| formula | symmetry | functional | remark | E_mix (ref. PdPtIn₂ and PdAuIn₂, both Fm3̄m) [meV/atom] |
|---|---|---|---|---|
| orthorhombic Pd₃Pt₂AuIn₆ | Immm, no. 71 | LDA | doubtful: it includes the strain energy of another functional's geometry | -2.824 |